First-principles data

TaWMo (Fmm2) was studied in r2SCAN, where its formation energy from the elements equals -0.08 eV atom⁻¹.
Hf3ZrO (C2/m) was studied in r2SCAN, where its formation energy from the elements equals -1.18 eV atom⁻¹.
BaPtBi (P-6m2) was studied in r2SCAN+rVV10, where its formation energy from the elements equals -0.86 eV atom⁻¹.
HfTi3 (P6/mmm) was studied in r2SCAN+rVV10, where its formation energy from the elements equals 0.00 eV atom⁻¹.
Within r2SCAN+rVV10, Na3GdI6 (C2) is found to have a formation energy from the elements of -1.51 eV atom⁻¹.
AcN2 (C2/c) was studied in r2SCAN, where its formation energy from the elements equals -0.94 eV atom⁻¹.
Within r2SCAN, URuGa (P-62m) is found to have a formation energy from the elements of -0.46 eV atom⁻¹.
TaSn (Immm) was studied in r2SCAN, where its formation energy from the elements equals 0.25 eV atom⁻¹.
Within r2SCAN, K3Tb(PO4)2 (P-3m1) is found to have a formation energy from the elements of -2.80 eV atom⁻¹.
CrVO4-III was studied in r2SCAN+U+rVV10, where its formation energy from the elements equals -2.35 eV atom⁻¹.
Within r2SCAN, Heusler Pd2TiAl is found to have a formation energy from the elements of -0.77 eV atom⁻¹.
Ag16Hg8CoSn7Se8S24 (Cm) was studied in r2SCAN+rVV10, where its formation energy from the elements equals -0.26 eV atom⁻¹.